{"compound": "melt-quenched amorphous InGaZnO₄ (quench rate 270 K/ps)", "system": "Zn atom (neighbours O at 1.94, 2.00, 2.06 and 2.20 Å; nearest metal Zn at 3.11 Å; 2.09 Å from the defect) at an O vacancy (charge +1; the missing O was bonded to 2 In and 2 Zn; nearest metals Zn at 1.8 Å, In at 2.0 Å, Zn at 2.1 Å, In at 2.4 Å and Ga at 3.4 Å)", "method": "DFT-r2SCAN", "remark": "not checked against measurements; a learned potential made the glass; it may ionize in a larger cell; the isotropic part lacks core polarization; this form is never the stable one in HSE06", "isotropic ⁶⁷Zn hyperfine coupling [MHz]": 62.6, "principal ⁶⁷Zn hyperfine value (smallest in size) [MHz]": 59.7, "principal ⁶⁷Zn hyperfine value (middle in size) [MHz]": 60.8, "principal ⁶⁷Zn hyperfine value (largest in size) [MHz]": 67.3}